Computed values

Formula  Symmetry  Method  Result
orthorhombic ZrIrAl  Pnma  r²SCAN  Zr 4d electron count per atom (filled states) 2.9; centroid of the occupied Zr 4d PDOS (E_F = 0) -2.80 eV; Ir 5d electron count per atom (filled states) 8.1; centroid of the occupied Ir 5d PDOS (E_F = 0) -3.34 eV; Al 3p electron count per atom (filled states) 2.3; centroid of the occupied Al 3p PDOS (E_F = 0) -3.55 eV
FrFeTe2  Immm  r2SCAN+rVV10 shifted to the HSE06 gap  refractive index along the a axis at 589 nm 4.34; refractive index at 589 nm for light polarized along b 3.14; refractive index at 589 nm for light polarized along c 3.24
monoclinic C₁₆H₁₄BrNO₂  P2₁  r2SCAN + spin-orbit coupling  E_g (r2SCAN+SOC) 3.86 eV
orthorhombic BaYMnO₄  Pnma  r2SCAN+U  formation energy per atom -3.07 eV atom⁻¹
tetragonal CaYMg₂  P4/mmm  r²SCAN  formation energy per atom -0.09 eV atom⁻¹
monoclinic BaGaN  C2/m  r²SCAN  density of states at the Fermi level 0.24 per eV per atom
monoclinic PdAu₈Zn₂  C2/m  r²SCAN  interband ε_2 at 3 eV 7.8; interband ε_2 at 5 eV 5.1
Ti2AuZn2  P4/mbm  r²SCAN  magnitude of m_s(Ti) with SOC 0.33 Bohr magnetons
LaLuCu2O2S2  P4mm  r²SCAN  formation energy per atom -2.21 eV atom⁻¹
CsAgTcCl6  P-31c  HSE06  computed band gap 2.62 eV
monoclinic CsLiCrO₄  P2₁/c  HSE06  computed E_g^dir 4.54 eV; computed energy gap including spin-orbit interaction 4.51 eV
triclinic Gd₄Al₄O₁₁  P1  r²SCAN  stiffness matrix element C24 5.9 GPa; stiffness matrix element C25 -0.4 GPa; stiffness matrix element C26 15.1 GPa; stiffness matrix element C34 3.9 GPa; stiffness matrix element C35 -2.0 GPa; stiffness matrix element C36 9.1 GPa
trigonal BaAl₂Ti₂O₈  P-3  r²SCAN  shortest Al–O bond length 1.73 Å; shortest Ti–O bond length 1.76 Å; shortest Ba–O bond length 2.78 Å
orthorhombic SrSnO₃  C222₁  r²SCAN  energy spacing of the two uppermost valence bands 0.00 eV
Y3PdPtAgIn3  P-6  r²SCAN  volume 22.1 Å³ per atom
tetragonal Mg₃Pd₂In  P4/mmm  r²SCAN  interband ε_2 at 0.5 eV 118; interband ε_2 at 0.75 eV 42; interband ε_2 at 1 eV 21; interband ε_2 at 1.25 eV 22; interband ε_2 at 1.5 eV 33; interband ε_2 at 2 eV 14